| Compound | Symmetry | Case | Method | Remark | Result |
|---|---|---|---|---|---|
| Pr3RhTe4 | I-42d | - | DFT-HSE06 | 4f levels left out | calculated VBM–CBM gap 0.75 eV |
| Ta₃Co₄Zn | Im3̄m | - | DFT-r2SCAN | - | net spin moment 0.61 μB/atom |
| Y2Mn3Te3O18 | R32 | - | DFT-HSE06 | - | calculated band gap with SOC 4.08 eV |
| Ca4TeO7 | P21 | (11-1) surface | DFT-r2SCAN | - | γ_surf 1.17 J m-2 |